formula, space group, functional, remark, Cu₃N–Na₃N mixing energy (Pm-3m endmembers as reference) [meV per atom]
NaCu₂N, P4/mmm, r²SCAN, doubtful: the cell and its end members may not have kept one structure, -179.7